DFT results

DFT-r2SCAN predicts that an In atom (bonded to 6 O; to 5 O without the defect; 2.67 Å from the defect) at interstitial H (charge +1; as a hydroxyl; nearest metals In at 2.7 Å, In at 2.7 Å, In at 2.8 Å, Ga at 3.0 Å and Ga at 3.4 Å) in amorphous In-Ga oxide (In:Ga = 1:1) (remark: not checked against measurements; a learned potential made the glass; without the cell's charged background, about 0.2 eV higher per unit of positive charge; with the core hole its sign may differ) has an initial-state contribution to the In 1s binding energy shift from the average over In atoms in the defect-free film of 0.30 eV and an initial-state contribution to the In 1s binding energy shift, referenced to the same atom with no defect present of 0.25 eV.

DFT-r2SCAN gives an In atom (neighbours O at 2.05, 2.08, 2.09, 2.13 and 2.61 Å; nearest metal Ga at 3.18 Å; 2.47 Å from the defect) at an O vacancy (charge +2; the missing O was bonded to 2 In, 1 Ga and 1 Zn; nearest metals In at 2.5 Å, Zn at 2.5 Å, In at 2.6 Å, Ga at 3.1 Å and Ga at 3.1 Å) in amorphous phase of In-Ga-Zn-O with 3:2:1 cation stoichiometry (remark: not checked against measurements; a learned potential made the glass; without the cell's charged background, about 0.2 eV higher per unit of positive charge; with the core hole its sign may differ) an initial-state contribution to the In 1s binding energy shift from the average over In atoms in the defect-free film of 0.30 eV and an initial-state contribution to the In 1s binding energy shift, referenced to the same atom with no defect present of 0.53 eV.

DFT-r2SCAN predicts that an In atom (bonded to 5 O; to 6 O without the defect; 3.40 Å from the defect) at an O vacancy with one H 2.6 Å away (charge -1; as H on metal; the missing O was bonded to 2 In and 1 Ga; the metals nearest to the vacant site are In at 1.4 Å, In at 1.9 Å, Ga at 2.2 Å, In at 3.4 Å and In at 3.4 Å) in amorphous ternary oxide containing indium and gallium in a mole ratio of 2 to 1 (remark: not checked against measurements; a learned potential made the glass; metals trap two of the electrons, and in HSE06 such forms are almost never as stable as charge +1; without the cell's charged background, about 0.2 eV higher per unit of positive charge; with the core hole its sign may differ) has an initial-state contribution to the In 1s binding energy shift from the average over In atoms in the defect-free film of -0.08 eV and an initial-state contribution to the In 1s binding energy shift, referenced to the same atom with no defect present of -0.10 eV.

DFT-r2SCAN predicts that an In atom (bonded to 5 O; 2.59 Å from the defect) at interstitial H (charge -1; as a hydroxyl; nearest metals In at 2.6 Å, Ga at 2.6 Å, In at 2.7 Å, Ga at 2.8 Å and In at 2.8 Å) in amorphous phase of In-Ga-Zn-O with 2:3:1 cation stoichiometry (remark: not checked against measurements; a learned potential made the glass; metals trap two of the electrons, and in HSE06 such forms are almost never as stable as charge +1; includes a lasting rearrangement of the glass; without the cell's charged background, about 0.2 eV higher per unit of positive charge; with the core hole its sign may differ) has an initial-state contribution to the In 1s binding energy shift from the average over In atoms in the defect-free film of -0.37 eV and an initial-state contribution to the In 1s binding energy shift, referenced to the same atom with no defect present of -0.26 eV.

DFT-r2SCAN gives an In atom (bonded to 5 O; 2.53 Å from the defect) at interstitial H (charge -1; as a hydroxyl; nearest metals In at 2.5 Å, In at 2.6 Å, In at 2.6 Å, Ga at 2.7 Å and Zn at 3.0 Å) in amorphous phase of In-Ga-Zn-O with 5:1:3 cation stoichiometry (remark: not checked against measurements; a learned potential made the glass; it may ionize in a larger cell; metals trap two of the electrons, and in HSE06 such forms are almost never as stable as charge +1; without the cell's charged background, about 0.2 eV higher per unit of positive charge; with the core hole its sign may differ) an initial-state contribution to the In 1s binding energy shift from the average over In atoms in the defect-free film of 0.04 eV and an initial-state contribution to the In 1s binding energy shift, referenced to the same atom with no defect present of 0.09 eV.

DFT-r2SCAN predicts that an In atom (bonded to 5 O; to 6 O without the defect; 3.52 Å from the defect) at an O vacancy holding one H (charge -1; as H on metal; the missing O was bonded to 3 In; nearest metals In at 1.9 Å, In at 2.0 Å, In at 3.4 Å, In at 3.5 Å and Zn at 3.5 Å) in amorphous In-Zn oxide (In:Zn = 5:1) (remark: not checked against measurements; a learned potential made the glass; it may ionize in a larger cell; metals trap two of the electrons, and in HSE06 such forms are almost never as stable as charge +1; without the cell's charged background, about 0.2 eV higher per unit of positive charge; with the core hole its sign may differ) has an initial-state contribution to the In 1s binding energy shift from the average over In atoms in the defect-free film of 0.00 eV and an initial-state contribution to the In 1s binding energy shift, referenced to the same atom with no defect present of -0.04 eV.

DFT-r2SCAN predicts that an In atom (with a share of the trapped electrons; neighbours O at 2.15, 2.24, 2.29 and 2.29 Å; nearest metal In at 2.88 Å; 2.81 Å from the defect) at interstitial H (charge -1; as a hydroxyl; nearest metals In at 2.5 Å, Ga at 2.7 Å, In at 2.8 Å, In at 2.8 Å and In at 3.1 Å) in amorphous ternary oxide containing indium and gallium in a mole ratio of 3 to 1 (remark: not checked against measurements; a learned potential made the glass; metals trap two of the electrons, and in HSE06 such forms are almost never as stable as charge +1; without the cell's charged background, about 0.2 eV higher per unit of positive charge; with the core hole its sign may differ) has an initial-state contribution to the In 1s binding energy shift from the average over In atoms in the defect-free film of 0.22 eV and an initial-state contribution to the In 1s binding energy shift, referenced to the same atom with no defect present of -0.19 eV.

DFT-r2SCAN gives an In atom (with a share of the trapped electrons; neighbours O at 2.19, 2.19, 2.25 and 2.29 Å; nearest metal In at 2.85 Å; 1.97 Å from the defect) at an O vacancy holding one H (charge -1; as H on metal; the missing O was bonded to 2 In and 2 Zn; nearest metals In at 2.0 Å, Zn at 2.0 Å, In at 2.1 Å, Zn at 2.3 Å and Ga at 3.4 Å) in amorphous phase of In-Ga-Zn-O with 2:1:2 cation stoichiometry (remark: not checked against measurements; a learned potential made the glass; it may ionize in a larger cell; metals trap two of the electrons, and in HSE06 such forms are almost never as stable as charge +1; without the cell's charged background, about 0.2 eV higher per unit of positive charge; with the core hole its sign may differ) an initial-state contribution to the In 1s binding energy shift from the average over In atoms in the defect-free film of 0.21 eV and an initial-state contribution to the In 1s binding energy shift, referenced to the same atom with no defect present of 0.28 eV.

DFT-r2SCAN gives an In atom (bonded to 5 O; 3.16 Å from the defect) at interstitial H (charge +1; as a hydroxyl; nearest metals Zn at 2.3 Å, In at 2.6 Å, In at 2.7 Å, In at 2.8 Å and In at 3.0 Å) in amorphous ternary oxide containing indium and zinc in a mole ratio of 2 to 1 (remark: not checked against measurements; a learned potential made the glass; without the cell's charged background, about 0.2 eV higher per unit of positive charge; with the core hole its sign may differ) an initial-state contribution to the In 1s binding energy shift from the average over In atoms in the defect-free film of 0.08 eV and an initial-state contribution to the In 1s binding energy shift, referenced to the same atom with no defect present of 0.07 eV.

DFT-r2SCAN predicts that an In atom (bonded to 6 O; 3.63 Å from the defect) at an O vacancy with one H 3.6 Å away (charge -1; as H on metal; the missing O was bonded to 3 In and 1 Ga; the metals nearest to the vacant site are Zn at 1.5 Å, Ga at 1.6 Å, In at 2.5 Å, Zn at 2.8 Å and Zn at 3.5 Å) in amorphous phase of In-Ga-Zn-O with 3:1:2 cation stoichiometry (remark: not checked against measurements; a learned potential made the glass; it may ionize in a larger cell; metals trap two of the electrons, and in HSE06 such forms are almost never as stable as charge +1; without the cell's charged background, about 0.2 eV higher per unit of positive charge; with the core hole its sign may differ) has an initial-state contribution to the In 1s binding energy shift from the average over In atoms in the defect-free film of -0.14 eV and an initial-state contribution to the In 1s binding energy shift, referenced to the same atom with no defect present of -0.21 eV.

DFT-r2SCAN predicts that an In atom (bonded to 5 O; 3.77 Å from the defect) at interstitial H (charge +1; as a hydroxyl; nearest metals Ga at 2.5 Å, In at 2.5 Å, Ga at 2.8 Å, Zn at 2.9 Å and In at 2.9 Å) in amorphous phase of In-Ga-Zn-O with 2:1:3 cation stoichiometry (remark: not checked against measurements; a learned potential made the glass; without the cell's charged background, about 0.2 eV higher per unit of positive charge; with the core hole its sign may differ) has an initial-state contribution to the In 1s binding energy shift from the average over In atoms in the defect-free film of 0.07 eV and an initial-state contribution to the In 1s binding energy shift, referenced to the same atom with no defect present of 0.07 eV.

DFT-r2SCAN predicts that an In atom (bonded to 5 O; to 6 O without the defect; 2.39 Å from the defect) at an O vacancy holding one H (charge +1; as H on metal; the missing O was bonded to 1 In, 2 Ga and 1 Zn; nearest metals Ga at 1.8 Å, Zn at 2.1 Å, Ga at 2.3 Å, In at 2.4 Å and Ga at 3.5 Å) in amorphous In-Ga-Zn oxide (In:Ga:Zn = 1:4:1) (remark: not checked against measurements; a learned potential made the glass; without the cell's charged background, about 0.2 eV higher per unit of positive charge; with the core hole its sign may differ) has an initial-state contribution to the In 1s binding energy shift from the average over In atoms in the defect-free film of 0.84 eV and an initial-state contribution to the In 1s binding energy shift, referenced to the same atom with no defect present of 0.41 eV.

DFT-r2SCAN predicts that an In atom (bonded to 6 O; to 5 O without the defect; 2.83 Å from the defect) at an O vacancy holding one H (charge -1; as H on metal; the missing O was bonded to 2 In and 1 Ga; nearest metals In at 1.9 Å, In at 1.9 Å, Ga at 1.9 Å, In at 3.3 Å and Ga at 3.5 Å) in amorphous ternary oxide containing indium and gallium in a mole ratio of 1 to 2 (remark: not checked against measurements; a learned potential made the glass; metals trap two of the electrons, and in HSE06 such forms are almost never as stable as charge +1; without the cell's charged background, about 0.2 eV higher per unit of positive charge; with the core hole its sign may differ) has an initial-state contribution to the In 1s binding energy shift from the average over In atoms in the defect-free film of 0.04 eV and an initial-state contribution to the In 1s binding energy shift, referenced to the same atom with no defect present of -0.11 eV.

DFT-r2SCAN predicts that an In atom (bonded to 6 O; 3.62 Å from the defect) at an O vacancy (charge +2; the missing O was bonded to 3 In; nearest metals In at 2.3 Å, In at 2.4 Å, In at 2.8 Å, In at 3.6 Å and In at 3.6 Å) in amorphous In-Ga-Zn oxide (In:Ga:Zn = 4:1:1) (remark: not checked against measurements; a learned potential made the glass; includes a lasting rearrangement of the glass; without the cell's charged background, about 0.2 eV higher per unit of positive charge; with the core hole its sign may differ) has an initial-state contribution to the In 1s binding energy shift from the average over In atoms in the defect-free film of -0.25 eV and an initial-state contribution to the In 1s binding energy shift, referenced to the same atom with no defect present of 0.27 eV.

DFT-r2SCAN gives an In atom (bonded to 4 O; to 5 O without the defect; 2.35 Å from the defect) at an O vacancy (charge 0; the missing O was bonded to 3 In and 1 Zn; nearest metals Zn at 1.6 Å, In at 2.1 Å, In at 2.3 Å, In at 2.8 Å and In at 2.9 Å) in amorphous phase of In-Ga-Zn-O with 5:1:6 cation stoichiometry (remark: not checked against measurements; a learned potential made the glass; with the core hole its sign may differ) an initial-state contribution to the In 1s binding energy shift from the average over In atoms in the defect-free film of 0.28 eV and an initial-state contribution to the In 1s binding energy shift, referenced to the same atom with no defect present of 0.32 eV.

DFT-r2SCAN gives an In atom (bonded to 6 O; 3.73 Å from the defect) at an O vacancy with one H 2.7 Å away (charge -1; as H on metal; the missing O was bonded to 1 In and 2 Zn; the metals nearest to the vacant site are Zn at 1.2 Å, Zn at 1.8 Å, In at 2.3 Å, Ga at 2.9 Å and Ga at 2.9 Å) in amorphous InGaZnO4 (remark: not checked against measurements; a learned potential made the glass; metals trap two of the electrons, and in HSE06 such forms are almost never as stable as charge +1; without the cell's charged background, about 0.2 eV higher per unit of positive charge; with the core hole its sign may differ) an initial-state contribution to the In 1s binding energy shift from the average over In atoms in the defect-free film of 0.11 eV and an initial-state contribution to the In 1s binding energy shift, referenced to the same atom with no defect present of 0.06 eV.

DFT-r2SCAN predicts that an In atom (bonded to 6 O; 3.63 Å from the defect) at an O vacancy holding one H (charge +1; as H on metal; the missing O was bonded to 3 Ga; nearest metals Ga at 1.8 Å, Ga at 1.8 Å, Ga at 3.3 Å, Ga at 3.4 Å and Ga at 3.4 Å) in amorphous phase of In-Ga-Zn-O with 1:3:2 cation stoichiometry (remark: not checked against measurements; a learned potential made the glass; without the cell's charged background, about 0.2 eV higher per unit of positive charge; with the core hole its sign may differ) has an initial-state contribution to the In 1s binding energy shift from the average over In atoms in the defect-free film of 0.43 eV and an initial-state contribution to the In 1s binding energy shift, referenced to the same atom with no defect present of -0.03 eV.

DFT-r2SCAN gives an In atom (bonded to 5 O; 3.52 Å from the defect) at an O vacancy holding one H (charge -1; as H on metal; the missing O was bonded to 2 In and 1 Ga; nearest metals In at 1.6 Å, In at 2.1 Å, Ga at 2.4 Å, Zn at 3.6 Å and In at 3.9 Å) in amorphous In-Ga-Zn oxide (In:Ga:Zn = 10:1:1) (remark: not checked against measurements; a learned potential made the glass; it may ionize in a larger cell; metals trap two of the electrons, and in HSE06 such forms are almost never as stable as charge +1; without the cell's charged background, about 0.2 eV higher per unit of positive charge; with the core hole its sign may differ) an initial-state contribution to the In 1s binding energy shift from the average over In atoms in the defect-free film of 0.19 eV and an initial-state contribution to the In 1s binding energy shift, referenced to the same atom with no defect present of 0.00 eV.